Simulation summary

Q: What does r2SCAN meta-GGA give for V_O[0] in ThTi₂O₆ (space group C2/m)?
A: The total magnetic moment change ΔM upon vacancy formation is 0.00 μ_B.

Q: What does r2SCAN meta-GGA give for Ca₂PtCu (space group P2₁/m)?
A: The magnetization M is 0.0 μ_B/atom.

Q: What does optB86b-vdW give for GdTe₃ (space group Cmcm) (remark: the magnetic order is undecided)?
A: The highest magnetic moment on any atom is 6.94 μ_B, the μ0M is 0.00 T and the magnitude of the spin polarization at the Fermi level is 0.00 %.

Q: What does r2SCAN+rVV10 give for CdC₄HO₄N₃·2H₂O (space group P2₁/c)?
A: The enthalpy of formation is -0.7 eV/atom.

Task: estimate the r2SCAN meta-GGA result for Sc6Co16Si7 (space group Fm-3m).
Answer: rms electron velocity at the Fermi level 1.18 10⁵ m/s, Drude plasma frequency for E ∥ a 1.44 eV, plasma frequency along the b axis 1.44 eV and c-axis plasma frequency 1.44 eV

Q: What does r2SCANh give for HfTe₇Se₈O₃₂ (space group P1)?
A: The average volume per atom is 15 A^3/atom.

Task: estimate the RPBE result for the (001) CePd₂In₆Sn surface (space group I4/mmm).
Answer: CO adsorption energy (RPBE) -0.86 eV, COOH adsorption energy (RPBE) -0.90 eV and RPBE adsorption energy difference (CO minus COOH) 0.04 eV

Q: What does r2SCAN+D4 give for Zn₂TeCl₃ (space group P2₁/c)?
A: The enthalpy of formation is -1.1 eV/atom.

Q: What does r2SCAN meta-GGA give for ScNiGa (space group Pnma)?
A: The average volume per atom is 16 A^3/atom.

Task: estimate the RPBE result for the (010) GdTiO₃ surface (space group Pnma).
Answer: ΔE_Cl (RPBE) -3.02 eV

Task: estimate the r2SCAN meta-GGA result for Sc₅SiS₄ (space group I4/m).
Answer: enthalpy of formation -1.9 eV/atom

Q: What does r2SCAN+rVV10 give for Y₆GaSe₂S₃ (space group C2/m)?
A: The B0 is 85 GPa.

Q: What does HSE06 hybrid DFT give for antifluorite Mg2Ge (space group Fm-3m)?
A: The average volume per atom is 22 A^3/atom.

Q: What does r2SCAN meta-GGA give for V_Cu[0] in Cu₂MgGeTe₄ (space group I4̄2m) (Cu-rich)?
A: The defect formation energy is 0.3 eV.

Task: estimate the r2SCAN+rVV10 result for the (110) AlSb₁₅Br₄₈ surface (space group Cm).
Answer: surface energy γ 0.2 J/m2

Task: estimate the r2SCAN+rVV10 result for the (130) Zr₄GeC₂ surface (space group Cmcm).
Answer: work function Φ 3.9 eV

Q: What does r2SCAN meta-GGA give for LaNi₃Zn₂ (space group P6/mmm)?
A: The magnetization M is 0.0 μ_B/atom.

Q: What does r2SCAN+U give for Oᵢ in Ruddlesden-Popper Sr₃Fe₂O₆?
A: The relaxation volume of one O interstitial is 0.4 Å³, the change in total magnetization of the cell upon insertion of one O atom is 0.97 μ_B and the absolute value of the volume change upon addition of a single oxygen atom is 0.36 Å³.

Task: estimate the r2SCAN+rVV10 result for ZnHf₆N₃ (space group P2₁/m).
Answer: average volume per atom 15 A^3/atom

Task: estimate the r2SCAN meta-GGA result for NbCoAs (space group Pnma).
Answer: average volume per atom 14 A^3/atom

Task: estimate the r2SCAN+rVV10 result for LaMnSb₂ (space group P4/nmm) (elements: Mn and Sb) (remark: another defect is cheaper).
Answer: ΔE for the lowest-energy Mn↔Sb site swap 3.20 eV

Q: What does the study of adsorption in HSE06+D4 (starting from r2SCAN's structures) give for the (010) AgCd₂InS₄ surface (space group Cm)?
A: The ΔE_ads(CO) at the HSE06-D4 level is -0.45 eV.

Task: estimate the DFT (PBEsol) result for the (210) PtS-type PtO surface.
Answer: surface energy γ 0.9 J/m2

Q: What does HSE06 hybrid DFT give for Rh₁₆W₇TeO₄₈ (space group Fmmm)?
A: The computed bandgap energy is 1.3 eV.